Computed values

We ran optB88-vdW on CaRhN (P4/mmm) and found that its directionally averaged resistivity–mean free path product is 10.15 10⁻¹⁶ Ω m², its basal-plane resistivity scaling figure of merit (ρ0λ) is 33.93 10⁻¹⁶ Ω m², its ρ0λ along c is 4.228 10⁻¹⁶ Ω m² and its Poisson's ratio νH in the Hill approximation is 0.319. When Ca₂LaTaO₆ (C2/m) is calculated with DFT-PBEsol, the calculated bandgap energy is 3.4 eV. When BaSrCdSb₂ (Cmc2₁) is calculated with DFT-r2SCAN, the mh* (harmonic average over directions) is 0.263 mₑ. When CaAuO2 (C2/m) is calculated with r²SCAN+D3(BJ)-ATM, the formation enthalpy is -1.7 eV/atom. When SnSiO₄ (P2/c) is calculated with PBE0, the calculated minimum vertical band gap is 5.350 eV. We ran DFT-HSE06 on Au₃Cu₂ (Immm) and found that its electronic density of states near the Fermi level (within about 0.2 eV) is 0.221 states/eV per atom. We ran DFT-r2SCAN on Ti2HfMoC4 (P2/m) and found that its electronic density of states near the Fermi level (within about 0.2 eV) is 0.358 states/eV per atom. When NaLa₂TaO₆ (P2₁/c) (-2.4% (010) biaxial strain) is calculated with DFT-PBEsol, the E_strain is 8.521 meV atom⁻¹ and the average in-plane stress (tensile positive) is -4.313 GPa. We ran DFT-r2SCAN on AlB2-type HfB₂ and found that its ρ0λ along c is 22.76 10⁻¹⁶ Ω m². When D022 NbAl₃ (uniaxially strained by -0.5% along [100]) is calculated with DFT-PBEsol (remark: without LO-TO splitting), the highest phonon wavenumber at q = 0 (without LO–TO splitting) is 362 cm^-1. When SrMg2P2 (P-3m1) (+2.4% uniaxial strain along [0001]) is calculated with N12-SX, the calculated minimum vertical band gap is 2.978 eV, the E_strain is 3.936 meV atom⁻¹ and the σ_uniaxial (tensile > 0) is 2.367 GPa. When AuScS₂ (R3̄m) is calculated with r²SCAN+rVV10, the calculated minimum vertical band gap is 2.221 eV. We ran DFT-HSE06 on Li2Nb2Se3S (P3m1) (-1.5% uniaxial strain along [11-20]) and found that its volume per atom is 17 Å³ per atom. When SrPt₂ZnMg (I4̄m2) is calculated with DFT-PBEsol, the electronic density of states near the Fermi level (within about 0.2 eV) is 0.366 states/eV per atom, the G_VRH is 29.77 GPa, the VRH Young's modulus is 80.21 GPa, the single-crystal elastic constant C11 is 115.0 GPa, the single-crystal elastic constant C12 is 56.80 GPa and the single-crystal elastic constant C13 is 80.05 GPa. We ran optB86b-vdW on TaAuAl (P4/nmm) and found that its formation enthalpy is -0.3 eV/atom. When half-Heusler ScPdSb (F-43m) is calculated with DFT-HSE06, the formation enthalpy is -1.3 eV/atom.